{"formula": "zirconium silicate (ZrSiO4)", "sg": "I41/amd", "case": "H–Al defect pair (H_i–Al_Si)", "xc": "HSE06", "metastable transition level above valence band (0/-1) [eV]": 6.12, "metastable transition level below conduction band (0/-1) [eV]": 0.33, "metastable transition level above valence band (-1/-2) [eV]": 4.26, "metastable transition level below conduction band (-1/-2) [eV]": 2.19}